compound; space group; system; theory; result
W2Re2TeSSe6; Pm; -; rev-vdW-DF2; N(E) within ~0.4 eV of E_F 0.384 states/eV per atom
trigonal CTiV; No. 156; (1,1) superlattice; r2SCAN meta-GGA; "N(E) within ~0.4 eV of E_F 0.811 states/eV per atom; ħω_p (directional average) 4.146 eV; in-plane Drude plasma frequency 4.208 eV; unscreened plasma frequency along c 4.020 eV; product of resistivity and electron mean free path, averaged over directions 7.424 10⁻¹⁶ Ω m²; ρλ perpendicular to the c-axis 7.241 10⁻¹⁶ Ω m²"
Ca2AlF8; C2/m; -; r2SCAN meta-GGA; N(E) within ~0.4 eV of E_F 1.052 states/eV per atom
Ti6Al3CN2; C2/m; -; r2SCAN+D3(BJ); N(E) within ~0.4 eV of E_F 0.441 states/eV per atom
Ni2CrS4; I-42m; -; vdW-DF-cx; N(E) within ~0.4 eV of E_F 0.764 states/eV per atom
orthorhombic Sn2Mn4Mg4SiGe; No. 44; -; SCAN; "N(E) within ~0.4 eV of E_F 0.465 states/eV per atom; spin polarisation in the vicinity of the Fermi level -22.21 %; largest local spin magnetic moment μ_spin 3.655 μB"
tetragonal Cu2SiO4; No. 122; -; r2SCAN+D4; "N(E) within ~0.4 eV of E_F 0.389 states/eV per atom; spin polarisation in the vicinity of the Fermi level -80.72 %; largest local spin magnetic moment μ_spin 0.699 μB"
Ca3MgSc2Ag6; I4mm; -; GAM; "N(E) within ~0.4 eV of E_F 0.802 states/eV per atom; alloy formation enthalpy from the P4/mmm parent compounds Ca2ScAg3 and Mg2ScAg3 7.688 meV per atom"